compound; symmetry; system; theory; remark; result
orthorhombic HfAl; Cmcm; random substitution of hafnium by aluminum, 6.2 defects per 100 lattice sites, i.e. 12% of the Hf sublattice; DFT-PBEsol; -; "root-mean-square displacement of the atoms from their lattice sites 0.13 Å; largest principal strain against the perfect crystal at equal volume (in any cell, uncertain by up to 2 points) 2.3 %"
the reaction SiHF3* → SiHF2* + F* on Mo(111); -; -; RPBE//rev-vdW-DF2; "it probably has a faster way to split; the saddle is mainly another motion than the bond's breaking; the reactant is unbound in this method, so this means little"; activation barrier from the adsorbed reactant 0.30 eV
F on O's site in amorphous In-Ga-Zn oxide (In:Ga:Zn = 2:1:3); -; at an O site originally bonded to Ga at 1.89 Å, In at 2.09 Å, In at 2.19 Å, Fermi level at the conduction band minimum, against ½F2 and ½O2; DFT-r2SCAN; "a learned potential made the glass; not checked against measurements; one site in one model; may include the glass's own relaxation; in a larger cell the conduction band may take its electrons"; formation energy (charge -1) 1.10 eV
am-InGaZnO₄; -; O atom (neighbours Ga at 1.90 Å (which has 5 O), Ga at 1.91 Å (5 O), In at 2.16 Å (6 O), In at 2.26 Å (6 O)), quenched sample no. 8, free of defects, convolved with a 1 eV broadening function, energies calibrated on the observed peak of ZnO; r²SCAN with half a core hole; "such values missed their lab check; a learned potential made the glass"; "onset of the O K-edge absorption (where the cross-section reaches 0.25 Mb) 532.32 eV; centroid of the O K-edge absorption (over 528 to 548 eV) 539.53 eV; peak energy of the O K-edge absorption (1st of 2 peaks) 534.4 eV; peak energy of the O K-edge absorption (2nd of 2 peaks) 540.9 eV"
S-substituted monoclinic HfO₂(1̄11) (6.9 O/nm² replaced, initially bare surface); -; reaction O(surface) + 1/2 S2(g) → S(surface) + 1/2 O2(g), 1.31 nm² supercell; rev-vdW-DF2//r²SCAN+rVV10; "not checked against measurements; a rebuilt layer, which a real surface needn't reach"; mean reaction energy (from zero up to this coverage) 1.96 eV
cassiterite (SnO₂); -; substitutional Ge impurity at the Sn site; DD-RSH-CAM; -; emission width at 300 K (electron capture at charge +1) 0.73 eV
gas-phase DEA reaction WF₆ + e⁻ → WF₅ + F⁻; -; -; r²SCAN-D4//ωB97X-D3(BJ); not checked against measurements; thermochemical threshold energy at 0 K 2.13 eV
β-Si₃N₄(0001) slab functionalized with F (6.0 nm⁻²) and NH (6.0 nm⁻²), with HF subsequently adsorbed at 4.0 nm⁻²; -; reaction HF(g) → HF(surface, split or whole), 1.50 nm² supercell; r²SCAN+rVV10; "not checked against measurements; a rebuilt layer, which a real surface needn't reach"; "mean reaction energy (from zero up to this coverage) -0.97 eV; mean reaction energy (from 2.7 per nm² up to this coverage) -0.84 eV"
amorphous SiO₂ with 4.1 OH per 100 Å² of surface; -; "MoOF4 adsorbed on a full inhibitor layer of bis(dimethylamino)dimethylsilane (bound by SiMe2(NMe2)2 + H* → SiC4H12N* + C2H7N; 2.1 per nm²), surface cell area 1.45 nm²"; transition-state theory on r²SCAN+rVV10; "not checked against measurements; one patch of a glass that a learned potential made; the slab has a lower form; with estimated vibrations"; "Arrhenius activation energy of molecular desorption (400 °C) 1.09 eV; log10 of the prefactor of molecular desorption in s⁻¹ (400 °C) 18.1; log10 of the rate constant of molecular desorption in s⁻¹ (250 °C) 7.6; log10 of the rate constant of molecular desorption in s⁻¹ (400 °C) 9.9; log10 of the rate constant of molecular desorption in s⁻¹ (550 °C) 11.4"
amorphous TiO₂ with 4.1 OH per 100 Å² of surface; -; reaction O-H* + Ru(EtCp)(dmpd) → O-Ru(EtCp)* + Hdmpd (Ru(EtCp)(dmpd) = (2,4-dimethylpentadienyl)(ethylcyclopentadienyl)ruthenium), surface cell area 1.46 nm²; rev-vdW-DF2//r²SCAN+rVV10; "r2SCAN+rVV10 missed its lab check on barriers; a lower path may exist; one patch of a glass that a learned potential made"; "activation barrier (from the adsorbed state) 0.81 eV; transition-state energy (relative to the separated reactants) -0.46 eV"
the 180° domain wall on (10-10) in wurtzite Al0.667Y0.333N; -; the zigzag inversion boundary IDB*, one random arrangement of 216 sites; r²SCAN on r²SCAN+rVV10 geometries; not checked against measurements; "wall energy 124 mJ/m²; mean barrier for the wall to move one step, held flat 357 mJ/m²"
electron-impact ion-pair formation from gas-phase Ir(CO)₂(NO) producing Ir(CO)₂⁻ and NO⁺; -; -; ωB97M-V//ωB97X-D3(BJ); not checked against measurements; thermochemical threshold energy at 0 K 9.42 eV
4H-SiC; P63mc; Hf on Si's site, 4H polytype, charge 0, on the Si site with 4 C at 1.88 to 1.89 Å, atom: Si with 4 C at 1.88 to 1.92 Å, 4.9 Å from the defect; DFT-r2SCAN; -; "Bader charge of Si (ground state) 2.72 e; change in the Bader charge of Si (from the perfect crystal) -0.02 e"
GaAs; -; substitutional C impurity at the As site paired with the As vacancy, charge 0, atom: As with 4 Ga at 2.41 to 2.48 Å, 4.0 Å from the defect; PBEsol ΔSCF on r²SCAN geometries; "such values missed their lab check; one k-point can split like atoms by about 0.3 eV"; core-level As 3d binding-energy shift (relative to the perfect crystal) 0.12 eV
non-polar orthorhombic HfO₂ (space group Pbcn) doped with 6.25 cat.% Si; -; in-plane cell vectors of the polar phase's (001) plane scaled by -1% biaxial strain, own orientation of lowest energy, one special quasi-random Hf₃₀Si₂O₆₄ cell; HSE06 on r²SCAN+rVV10 geometries; not checked against measurements; energy relative to the polar Pca21 film -27.9 meV per formula unit
α-Al₂O₃; -; substitutional N impurity at the O site paired with a substitutional N impurity at the O site, charge -1, spin 1/2, about C1 symmetry, nucleus: Al with 2 N at 1.84 to 1.99 Å and 4 O at 1.87 to 2.09 Å, 1.99 Å from the atom with the most spin; DD-PBE0 on HSE06 geometries; -; net spin on the atom (in its Voronoi cell) 0.000 electrons
gaseous MoO2Cl(OMe)⁻; -; doublet, anion of: chloro(methoxo)dioxomolybdenum; ωB97X-D3(BJ); -; largest O-Mo-O angle 117 degrees
S at the Cu/TaN coincidence phase boundary, (111) plane of Cu against the Ta-terminated (0001) plane of WC-type TaN; -; area per solute 0.66 nm², supercell with 4:3 surface cells, rotation angle 30°, in-plane strains in TaN of -0.6% and -0.6%; DFT-PBEsol; "the same calculation in r2SCAN missed its lab check; an idealized interface, with no sites tried inside the TaN; the conductor would break within itself first"; Rice-Wang change in the work of separation per solute atom (negative if embrittling) (solute on the TaN fracture surface) -3.46 eV
the reaction Ru(CH2CHCH2)* + H* → Ru* + CH3CHCH2* on Ru(0001); -; -; r²SCAN+rVV10//rev-vdW-DF2; "the same calculation in rev-vdW-DF2 missed its lab check; the saddle is only one stage's, and another may be higher; DFT didn't follow the whole path"; activation barrier from the separately adsorbed reactants 1.15 eV
chd adsorbed on Si-terminated tetragonal MoSi2(112); -; chd: 1,3-cyclohexadiene; RPBE//rev-vdW-DF2; the same calculation in rev-vdW-DF2 missed its lab check; "adsorption energy (negative if bound) -0.87 eV; formation energy (against CH4(g) and H2(g)) 6.39 eV"
electron-impact ion-pair formation from gas-phase Ir(CO)(PF₃) producing Ir(PF₃)⁻ and CO⁺; -; -; ωB97M-V//ωB97X-D3(BJ); "not checked against measurements; unsure, as CCSD(T) disagrees; includes a large, rough spin-orbit shift; a ground state's spin is unsure"; thermochemical threshold energy at 0 K 15.19 eV
bond scission of adsorbed SiF(CH₃)₂ that gives Si(CH₃)₂* and F* on tungsten (110); -; -; rev-vdW-DF2; -; "Si-F distance in the transition state (breaking bond) 2.33 Å; magnitude of the transition state's imaginary frequency (rigid slab) 161 cm-1; net Bader charge on the adsorbate in the transition state -0.65 e; zero-point correction to the forward barrier -0.03 eV"
bond scission of adsorbed C₂H₆ that gives C₂H₅* and H* on iridium (211); -; -; r²SCAN+rVV10//rev-vdW-DF2; the same calculation in rev-vdW-DF2 missed its lab check; "activation barrier from the adsorbed reactant 0.23 eV; energy of the transition state relative to the gas-phase reactant -0.34 eV"
As₂Se₃ in non-crystalline form; -; reaction As-As + H2O → As-OH + H-As of one molecule with one As-As bond, min. found across such bonds; r²SCAN+rVV10; "barely checked against measurements; a learned potential made the glass; probably about 0.2 eV too low, to judge by coupled cluster on molecules; a higher saddle may lie on the way"; transition-state energy (relative to the free gas and the empty glass) 0.87 eV
clean (2 × 1) Si(001) surface; -; band of the antisymmetric Si-Cl stretch of Cl bonded to Si (one mode per cell) at the reacting site after the step SiH2Cl2(g) → SiHCl2* + H* (at neighbouring atoms of two dimers in one row (bare Ge and bare Ge)), 2.4 nm² surface cell; r²SCAN+rVV10; "not checked against measurements; this method's intensities are noisy on Si and Ge, and weak ones by twofold or more; the product may have lower forms"; infrared intensity (per cell, field normal to the surface) 14 km/mol
an adlayer of C6H6 on Si-terminated Mo5Si3(110); -; 1.68 nm² cell; rev-vdW-DF2; not checked against measurements; "mean adsorption energy per adsorbate (negative if bound) (0.6 per nm²) -0.50 eV; mean adsorption energy per adsorbate (negative if bound) (1.2 per nm²) -0.51 eV; mean adsorption energy per adsorbate (negative if bound) (1.8 per nm²) -0.52 eV; mean adsorption energy per adsorbate (negative if bound) (2.4 per nm²) -0.54 eV; mean adsorption energy per adsorbate (negative if bound) (3.0 per nm²) -0.54 eV; mean adsorption energy per adsorbate (negative if bound) (3.6 per nm²) -0.52 eV"
m-phase ZrO₂ (P21/c), Si dopant at 6.25% of cation sites, non-charge-compensated O vacancies at 3.12% of O sites; -; zero stress, one Zr₃₀Si₂O₆₂ special quasirandom structure (SQS); r²SCAN+rVV10; -; "monoclinic angle 100 degrees; volume per cation site 35.08 Å³"
tetragonal LaNi₂Ge₂; I4/mmm; r2SCAN-optimized geometry; r²SCAN with spin–orbit coupling + Boltzmann transport with a constant mean free path; the same calculation in r2SCAN missed its lab check; "ordinary weak-field Hall coefficient at 295 K (negative if electron-like) (field along a) 2.27 ×10⁻¹⁰ m³/C; ordinary weak-field Hall coefficient at 295 K (negative if electron-like) (field along c) -0.355 ×10⁻¹⁰ m³/C; ordinary weak-field Hall coefficient at 295 K (negative if electron-like) (averaged over directions) 1.40 ×10⁻¹⁰ m³/C"
amorphous In-Ga oxide (In:Ga = 3:1); -; O atom (neighbours Ga at 1.89 Å (which has 4 O), In at 2.29 Å (5 O), In at 2.34 Å (5 O), In at 2.36 Å (6 O)), defect-free, quenched sample 2; DFT-r2SCAN; "not checked against measurements; a learned potential made the glass"; initial-state O 1s binding-energy shift (relative to its element's mean in the defect-free film) 0.17 eV
acetylacetone (enol) adsorbed on GaN(0001), with OH on three in four of the top Ga atoms and H2O on the rest; -; coverage 0.95 × 10¹⁴ cm⁻², molecular state; r²SCAN+rVV10; "not checked against measurements; the slab has an unscreened polarization field; the surface is metastable, as it has a lower form"; adsorption energy (negative if bound) -0.72 eV
hydroxyl-covered (111) facet of bixbyite-structured In₂O₃ carrying 3.4 bridged OH groups per square nanometer, after taking up 1.1 HF per square nanometer; -; 1.78 nm² supercell; r²SCAN+rVV10; a rebuilt layer, which a real surface needn't reach; shift of the vacuum level from the unmodified surface (against the potential deep in the slab) 0.63 eV
aqueous-phase Ge–Ge cleavage reaction of Ge(OH)₃-GeH₃ (a cluster model for Ge) with HF; -; explicit solvation by 3 further H2O, 1 mol dm⁻³ etchant, associative mechanism as an alternative to the lowest route found; ωB97M-V/SMD//B3LYP-D4; "this method missed its lab check; ωB97M-V's barriers for Ge and SiGe are far above those from measured etch rates"; Gibbs energy barrier at 25 °C (largest rise from the reactants or any minimum reached first) 162.3 kJ/mol